[DFT-HSE06] MgO (space group Fm-3m), K on Mg's site, charge -1: isotropic on-site force constant of K = 15.2 eV/Å²